ZrVAl (Imma) by r²SCAN → bulk elastic modulus 112 GPa
Zn8Pd4Sr (#139) by r²SCAN → R(450 nm) 55 %, R(550 nm) 67 %, R(633 nm) 72 %, R(650 nm) 73 %
InAlP2S8 (P222) by r2SCAN+rVV10 → abs(C_Q) for Al 4.43 MHz, highest nuclear quadrupole resonance frequency of aluminum 1.22 MHz
SnRu2Mg2 (#127) by r²SCAN → imaginary part of the interband dielectric function at 3 eV 13, imaginary part of the interband dielectric function at 5 eV 9.6
Sr2FeMoO6 (P21/c) by HSE → calculated electronic band gap 0.3 eV; vs experimental value: Sr2FeMoO6 (double perovskite, P4/mmm): band gap 0 eV (metallic, no gap)
AlRu4Ta3 (#123) by r²SCAN → formation enthalpy -0.6 eV/atom
Au4TiZr (#123) by r²SCAN → formation enthalpy -0.6 eV/atom
Zn5NiSc (#123) by r²SCAN → elastic constant C11 157 GPa, elastic constant C12 43.0 GPa, elastic constant C13 79.8 GPa, elastic constant C33 131 GPa, elastic constant C44 62.4 GPa, elastic constant C66 36.9 GPa
Ca2Ir4InSn3 (P-4m2), 119Sn Mössbauer spectrum by r²SCAN → mean IS (vs. CaSnO3 or SnO2) 1.52 mm/s
Al5Pd4Y2 (#69) by r²SCAN → imaginary part of the interband dielectric function at 3 eV 11, imaginary part of the interband dielectric function at 5 eV 7.1
C9H10Br3NO (#2) by r2SCAN+rVV10 → electron effective mass for density of states calculations 3.1 mₑ, conduction-band effective DOS at 300 K 1.4e+20 cm^-3, energy of the next conduction band above the lowest one 0.16 eV, hole effective mass 8.8 mₑ, m_dh* 6.9 mₑ, effective density of states in the valence band at 300 K 4.5e+20 cm^-3
TaRhSr2O6 (#225) by r²SCAN → bulk elastic modulus 189 GPa